DFT results

With r²SCAN, we obtain for a Zn atom (bonded to 5 O; to 4 O without the defect; 3.82 Å from the defect) at interstitial H (charge -1; as H on metal; nearest metals Zn at 1.8 Å, In at 1.8 Å, In at 2.6 Å, In at 3.2 Å and Ga at 3.3 Å) in InGaZnO₄ in the amorphous state (remark: such values missed their lab check; a learned potential made the glass; usually not the lowest form at this charge; includes a lasting rearrangement of the glass) a nuclear quadrupole coupling constant C_Q of ⁶⁷Zn of -22.8 MHz and an EFG asymmetry parameter η of 0.53.